Simulation summary

With DFT-r2SCAN, we obtain for K2WO3S (space group C2/m) an effective mass of electrons of 3.90 mₑ. Calculations on Sr2ScTaO6 (space group C2/m) with DFT-r2SCAN yield an effective mass of electrons of 0.71 mₑ. With r2SCAN+U, we obtain for Cs3MoF6 (space group Fm-3m) an effective mass of electrons of 0.47 mₑ. With r2SCAN+rVV10, we obtain for C16H9N3O2S2 (space group P21) an effective mass of electrons of 7.00 mₑ.